Q: What does DFT (PBEsol) give for a nanosheet of As2Ga3N (on the lattice of Ga3P2N)?
A: The VBM depth below vacuum is 4.68 eV.